First-principles data

TiSn2O6 (P42/mnm) by py-sc-fermi, on r²SCAN's energies with HSE06's band edges → EF − E_VBM (T = 700 K) 1.30 eV, log₁₀ of the hole density p (cm⁻³) at 700 K 10.9